Formula	Space group	Case	Theory	Remark	Result
FeNi4Pt3	No. 139	-	DFT (PBEsol)	-	density of states at the Fermi level 1.194 states/eV per atom; max. atomic spin moment m_s 3.099 μB
Ti2Fe4SnC	P4/mmm	-	DFT (PBE)	-	density of states at the Fermi level 0.224 states/eV per atom
Bi2SbSe3	No. 164	with the lattice vectors of Bi2SbTe3	rSCAN	doubtful	density of states at the Fermi level 0.564 states/eV per atom
NiSi2 (nickel disilicide)	No. 139	-	DFT (PBEsol)	-	density of states at the Fermi level 0.569 states/eV per atom; mean carrier speed at the Fermi energy 6.307 10⁵ m/s; E − E_fluorite 380.6 meV/atom
Pb2BiVO6	P4/mmm	-	DFT (PBEsol)	not the ground state	density of states at the Fermi level 0.172 states/eV per atom; electron spin polarization in an energy window around E_F 67.80 %
Ni4PtZn5	No. 12	+3% [100] uniaxial strain	revTPSS	doubtful	density of states at the Fermi level 0.319 states/eV per atom
3R-NbS2	R3m	-	rev-vdW-DF2	-	density of states at the Fermi level 0.910 states/eV per atom; mean carrier speed at the Fermi energy 2.585 10⁵ m/s
Sb	Pm-3m	-	r2SCAN+rVV10	-	density of states at the Fermi level 0.445 states/eV per atom; mean carrier speed at the Fermi energy 16.78 10⁵ m/s
zinc-blende Sn0.5Ge0.5	-	-	DFT (PBE)	-	density of states at the Fermi level 0.051 states/eV per atom; energy relative to the R-3m phase -76.92 meV/atom
CuMgSe2	No. 156	-	DFT (PBE)	-	density of states at the Fermi level 0.606 states/eV per atom; mean carrier speed at the Fermi energy 3.208 10⁵ m/s
OS3Ti2	No. 38	-0.8% [010] uniaxial strain	DFT (PBEsol)	-	density of states at the Fermi level 0.070 states/eV per atom; elastic strain energy 0.701 meV/atom; uniaxial stress (+ tensile, − compressive) -1.631 GPa
Ag2Ga2SSe3	P3m1	-	PBE+D3(BJ)	doubtful	density of states at the Fermi level 0.725 states/eV per atom
GePdPtSi	No. 6	under biaxial strain of -4.5% in the (100) plane	DFT (PBE)	-	density of states at the Fermi level 0.266 states/eV per atom; elastic strain energy 43.91 meV/atom; average in-plane stress (σ_xx + σ_yy)/2 (tensile > 0) -9.856 GPa
TiSnS2Se2	-	sheet	r2SCAN meta-GGA	-	density of states at the Fermi level 0.184 states/eV per atom
Cd3Pd3Sb2	No. 6	under biaxial strain of +3% in the (010) plane	DFT (PBEsol)	-	density of states at the Fermi level 0.425 states/eV per atom; elastic strain energy 5.814 meV/atom; average in-plane stress (σ_xx + σ_yy)/2 (tensile > 0) 1.471 GPa
Cu2NiPt	No. 12	at 3 gigapascals	DFT (PBE)	-	density of states at the Fermi level 0.578 states/eV per atom; mean carrier speed at the Fermi energy 4.663 10⁵ m/s